compound, space group, method, linear birefringence, refractive index n, expt.
monoclinic sodium carbonate, -, "HSE06, of the electrons alone, at long wavelengths", 0.137, 1.484, refractive index = 1.535 (powder)
tetragonal tin(II) chloride fluoride, "P4/nmm, #129", "r2SCAN, of the electrons alone, at long wavelengths", 0.253, 2.247, -
trigonal Pb₂SBr₂, "P-3m1, #164", "r2SCAN, of the electrons alone, at long wavelengths", 0.427, 2.531, -
orthorhombic silica, "Pmn2₁, #31", "r2SCAN, of the electrons alone, at long wavelengths", 0.010, 1.464, "SiO2 (phase not stated): refractive index = 1.55 (mean index); SiO2 (quartz, P3121): size of the birefringence = 0.009 (approximate value)"
monoclinic RbZrCl₅, "C2/m, #12", "r2SCAN, of the electrons alone, at long wavelengths", 0.010, 1.796, -
full-Heusler Na₂TlSb, -, "HSE06, of the electrons alone, at long wavelengths", 0.000, 5.170, -
monoclinic Li₄(CN₂)F₂, "C2/m, #12", "HSE06, of the electrons alone, at long wavelengths", 0.240, 1.515, -
CsClO2, Cmcm, "r2SCAN, of the electrons alone, at long wavelengths", 0.176, 1.611, -
trigonal KSr₂NF₂, "P-3m1, #164", "r2SCAN, of the electrons alone", 0.206, 1.851, -
orthorhombic LiBaBr₃, "Cmcm, #63", "r2SCAN, of the electrons alone, at long wavelengths", 0.017, 1.848, -
monoclinic BeGe₂F₆, "C2, #5", "r2SCAN, of the electrons alone", 0.099, 1.588, -
IrBr3, R-3, "r2SCAN, of the electrons alone, at long wavelengths", 0.371, 2.358, -